DFT results

r2SCAN meta-GGA predicts that rhombohedral KZr4Se8 (space group No. 166) has a ρph(300 K) along the best-conducting direction (r2SCAN, SOC-corrected where applicable) of 82.06 μΩ·cm. r2SCAN meta-GGA gives rock-salt InAs (space group Fm-3m) a ρph(300 K) along the best-conducting direction (r2SCAN, SOC-corrected where applicable) of 33.95 μΩ·cm.